Calculated properties

[r2SCAN+rVV10] amorphous In14Sb5Te81 (remark: a learned potential made the glass): density ρ = 5.849 g/cm3, Young's modulus = 20.8 GPa, average coordination number Z = 2.73, mean bond length = 2.873 Å, energy of formation = -0.0451 eV atom⁻¹
[r2SCAN with HSE06's shift] non-crystalline aluminum phosphorus boron oxide (Al0.52P0.27B0.21O1.77) (remark: a learned potential made the glass): calculated E_Tauc = 6.94 eV, RI at 633 nm = 1.533
[r²SCAN] non-crystalline niobium titanium aluminum oxide (Nb0.45Ti0.31Al0.24O2.105) (remark: a learned potential made the glass): static relative permittivity = 19.7
[r2SCAN+rVV10] non-crystalline Se-Sb (43 at.% Sb, balance Se) (remark: a learned potential made the glass): density ρ = 5.302 g/cm3, Young's modulus = 20.6 GPa, average coordination number Z = 2.60, energy of formation = -0.176 eV atom⁻¹
[r2SCAN+rVV10] non-crystalline hafnium lanthanum zirconium oxide (Hf0.38La0.36Zr0.26O1.82) (remark: a learned potential made the glass): density ρ = 7.054 g/cm3, Young's modulus = 105 GPa, mean cation coordination number = 6.49, mean bond length = 2.262 Å, energy of formation = -3.74 eV atom⁻¹
[r²SCAN] amorphous Ga65Zn35 oxide (remark: a learned potential made the glass): static relative permittivity = 12.3
[r²SCAN] amorphous Hf44Zr35Y21 oxynitride with 8% N (remark: a learned potential made the glass): static relative permittivity = 21.8
[HSE06] non-crystalline Te-As-Ge-Si-Se (27 at.% As, 18 at.% Ge, 13 at.% Si and 7.6 at.% Se, balance Te) (remark: a learned potential made the glass): calculated Eg (without band tails) = 1.51 eV
[HSE06] non-crystalline Te-As-Se-Si (27 at.% As, 22.9 at.% Se and 11 at.% Si, balance Te) (remark: a learned potential made the glass): calculated Eg (without band tails) = 1.74 eV
[r2SCAN+rVV10] amorphous Si46B33H21 at 2.183 g/cm³ (remark: a learned potential made the glass): Young's modulus = 118 GPa, average coordination number Z = 4.80, mean bond length = 2.064 Å, energy of formation = 0.168 eV atom⁻¹, calculated pressure = 2.2 GPa
[r2SCAN+rVV10] non-crystalline Hf22Al16.6O46N15.3 (remark: a learned potential made the glass): density ρ = 7.370 g/cm3, Young's modulus = 154 GPa, mean cation coordination number = 5.34, mean bond length = 2.017 Å, energy of formation = -2.97 eV atom⁻¹
[r2SCAN with HSE06's shift] non-crystalline IGTO (Sn:Ga:In = 58:25:17) (remark: a learned potential made the glass): RI at 633 nm = 2.037
[HSE06] amorphous Al70Y17Si13 oxide (remark: a learned potential made the glass): calculated Eg including tail states = 5.44 eV
[r2SCAN+rVV10] amorphous Si53Mg47 oxynitride with 53% N (remark: a learned potential made the glass): density ρ = 2.923 g/cm3, Young's modulus = 154 GPa, mean cation coordination number = 4.30, mean bond length = 1.896 Å, energy of formation = -1.96 eV atom⁻¹
[r2SCAN+rVV10] non-crystalline Te-Se-Si (33 at.% Se and 14 at.% Si, balance Te) (remark: a learned potential made the glass): density ρ = 4.697 g/cm3, Young's modulus = 15.3 GPa, average coordination number Z = 2.37, mean bond length = 2.546 Å, energy of formation = -0.0844 eV atom⁻¹
[r2SCAN+rVV10] non-crystalline Ge-Se-Sb (38 at.% Se and 15 at.% Sb, balance Ge) (remark: a learned potential made the glass): density ρ = 5.062 g/cm3, Young's modulus = 36.0 GPa, average coordination number Z = 3.14, mean bond length = 2.537 Å, energy of formation = -0.0444 eV atom⁻¹
[r²SCAN] amorphous Sn42Ga33Zn25 oxide (remark: a learned potential made the glass): static relative permittivity = 14.0
[r²SCAN] non-crystalline Zr30.4Y4.9Al2.7O41.5N20.5 (remark: a learned potential made the glass): static relative permittivity = 23.7
[r2SCAN+rVV10] non-crystalline In2Ge5Te3 (remark: a learned potential made the glass): Young's modulus = 49.3 GPa, average coordination number Z = 3.63, energy of formation = -0.0153 eV atom⁻¹
[r²SCAN] non-crystalline (Zr0.5Te0.5)O2 (remark: a learned potential made the glass): static relative permittivity = 18.6
[r2SCAN with HSE06's shift] non-crystalline Si-Ge-Te (34 at.% Ge and 31 at.% Te, balance Si) (remark: a learned potential made the glass): RI at 1550 nm = 4.263
[r2SCAN with HSE06's shift] non-crystalline Hf19.5Zr11.7Si4.3O51.6N12.9 (remark: a learned potential made the glass): calculated E_Tauc = 3.95 eV, RI at 633 nm = 2.210
[r2SCAN with HSE06's shift] non-crystalline ITZO (Sn:Zn:In = 58:30:12) (remark: a learned potential made the glass): RI at 633 nm = 2.087
[r²SCAN] non-crystalline ITZO (Sn:Zn:In = 56:23:21) (remark: a learned potential made the glass): static relative permittivity = 14.7